[GGA-PBEsol] YbSi (Cmcm), +1% biaxial strain in the (100) plane: density of states within about 0.2 eV of the Fermi level = 1.929 states/eV per atom
[PET-OMAD-S+D3(BJ) (machine-learned potential)] Al₂SeS (R3m, no. 160): bulk modulus = 38 GPa
[GGA-PBEsol] bixbyite gallium sesquioxide: hole mass (harmonic mean over directions) = 1.820 m_e
[PET-OMat-S (machine-learned potential)] AlGa₂N₃ (R3, no. 146), +2.4% (0001) biaxial strain, out-of-plane dimension fixed: energy relative to the unstrained cell = 17.66 meV/atom, mean in-plane stress, positive in tension = 9.792 GPa
[r²SCAN] Ti₂ZrHfO₈ (C2/m, no. 12), +1% (100) biaxial strain: lattice constant a = 9.317 Å, lattice constant b = 6.285 Å, lattice constant c = 4.764 Å, density = 5.874 g/cm³, mean distance to the nearest neighbour = 1.995 Å, shortest distance from Hf to its first shell of neighbours = 2.060 Å
[revPBE+D3(BJ)-ATM] GeSiN₂O (P2₁, no. 4): hole mass (harmonic mean over directions) = 1.860 m_e
[PET-OMAD-S (machine-learned potential)] Zn₂Na (P6/mmm, no. 191): formation energy = 0.09 eV per atom
[DFT-LDA] YSc2Al3N6 (C2/m), +1% biaxial strain in the (001) plane: mean electron effective mass = 0.35 electron masses
[WC] hafnium germanate (HfGeO₄) (I-4m2, no. 119): mean electron effective mass = 0.52 electron masses
[MACE-MPA-0 (machine-learned potential)] Zr4Ni4GeSi3 (Pm): formation energy = -0.88 eV per atom
[MACE-MPA-0 (machine-learned potential)] PdFeMn (Fmm2, no. 42): shear modulus (Hill average) = 52.45 GPa, Young's modulus (Hill average) = 135.9 GPa, highest zone-centre vibration of the computed cell = 199.5 cm⁻¹, Poisson's ratio (Hill average) = 0.296, longitudinal speed of sound in a polycrystal = 4.553 km/s, transverse speed of sound in a polycrystal = 2.451 km/s
[GGA-PBE] W₂TeO₉ (Cmmm, no. 65), pressurized to 5 GPa (remark: doubtful): mean electron effective mass = 0.26 electron masses
[r²SCAN] HfSnO₂S (P4/mmm, no. 123), pressurized to 2 GPa: volume = 16.8 Å³ per atom
[GLLB-SC] BAl₃As₄ (Amm2, no. 38), +1.5% (100) biaxial strain: mean electron effective mass = 0.13 electron masses
[r²SCAN] aluminium triiodide (AlI₃), 2D sheet, both in-plane lattice constants changed by +2%: electron affinity = 3.66 eV
[PBE+D3] MgCaAsI (Pmm2, no. 25): volume = 35.8 Å³ per atom
[HSE06@PBE] Ge₃Si₃N₈ (C2, no. 5), +3% (001) biaxial strain: calculated smallest direct gap = 3.962 eV
[r²SCAN] VNi₃Mg₃O₈ (C2/m, no. 12): calculated gap between filled and empty bands at the mesh's k-points, which can be wider than the band gap (0 if under 0.1 eV) = 0.59 eV
[GGA-PBEsol] Sn₂ZnCdO₆ (R3, no. 146), shear strain of +2.25% between the [1-100] and [0001] directions: mean distance to the nearest neighbour = 2.058 Å, shortest distance from Zn to its first shell of neighbours = 2.041 Å, longest distance from Zn to its first shell of neighbours = 2.347 Å
[GGA-PBE] CrTiHf₂N₄ (P2/m, no. 10): shortest distance from Hf to its first shell of neighbours = 2.204 Å, longest distance from Hf to its first shell of neighbours = 2.222 Å
[PET-MAD-S 1.6 (machine-learned potential)] Nb₂TaTiN₄ (P3m1, no. 156): shear modulus (Hill average) = 190.8 GPa, Young's modulus (Hill average) = 455.7 GPa, elastic constant C11 = 513.8 GPa, elastic constant C12 = 159.0 GPa, elastic constant C13 = 75.59 GPa, elastic constant C33 = 589.7 GPa
[DFT-LDA] MoTe2, sheet (remark: doubtful): density of states within about 0.2 eV of the Fermi level = 0.204 states/eV per atom
[r²SCAN] NiRuGe₂ (P4/mmm, no. 123): density of states within about 0.2 eV of the Fermi level = 0.458 states/eV per atom, mean Fermi velocity = 4.563 10⁵ m/s
[GGA-PBE] ZrSiC₂ (P3m1, no. 156), +2% strain applied along the [1-100] axis: energy relative to the unstrained cell = 3.642 meV/atom, uniaxial stress, positive in tension = 4.386 GPa